First-principles data

[PBEsol] α-cristobalite SiO2(101) with 4.9 single silanols per nm², band of the twist of CH2 bonded to C and Si (mixed with the rock of CH3 bonded to C; the higher in wavenumber of 2 such; one mode per cell) at the reacting site after the step O-H* + Si(nPr)Cl3 → O-Si(nPr)Cl2* + HCl, 1.6 nm² cell (remark: not checked against measurements; the product may have lower forms; rough, from few k-points): per-cell infrared absorption intensity summed over x and y in the surface plane = 0.9 km/mol
[rev-vdW-DF2] H–Si(100)(2×1) with one Si–H bond per dimer atom, band of the bend of CH bonded to two C and Ru (mixed with the C-C stretch of CH bonded to two C and Ru; the 3rd highest in wavenumber of 6 such; 2 modes per cell) at the reacting site after the step Si-H* + RuCp2 → Si-Ru(C5H5)* + CpH, 1.2 nm² cell (remark: not checked against measurements; the product may have lower forms): infrared band strength per cell for out-of-plane polarisation = 0.0 km/mol
[rev-vdW-DF2] β-Si3N4(0001) with 6.0 NH2 and 6.0 NH per nm², band of the Si-N stretch of NH2 bonded to Si (mixed with the motion of the slab's own bonds; one mode per cell) at the reacting site before the step N-H* + SiMe3Cl → N-SiMe3* + HCl, 1.5 nm² cell (remark: not checked against measurements): infrared band strength per cell for out-of-plane polarisation = 20 km/mol
[rev-vdW-DF2] hydroxyl-terminated monoclinic HfO2(-111) with 2.3 terminal and 2.3 bridged OH per nm² plus 2.3 coadsorbed H2O per nm², band of the bend of OH bonded to Hf (3 modes per cell), 1.3 nm² cell (remark: not checked against measurements): infrared band strength per cell for out-of-plane polarisation = 20 km/mol
[rev-vdW-DF2] AlN(10-10) with all Al on-top sites singly occupied by NH2 and all N on-top sites by H, band of the rock of NH2 bonded to Al (2 modes per cell) at the reacting site before the step N-H* + SiMe3(NMe2) → N-SiMe3* + HNMe2, 0.9 nm² cell (remark: not checked against measurements; less sure, as it couples to atoms that were held): infrared band strength per cell for out-of-plane polarisation = 0.6 km/mol
[PBEsol] otherwise H-covered Ge(001)-2×1, band of the symmetric Ge-H stretch of GeH3 bonded to Ge (one mode per cell) at the reacting site before the step GeH3* → GeH* + H2(g) (at the two atoms of one dimer (Ge-GeH3 and Ge-H)), 2.6 nm² cell (remark: not checked against measurements; rough, from few k-points): per-cell infrared absorption intensity summed over x and y in the surface plane = 57 km/mol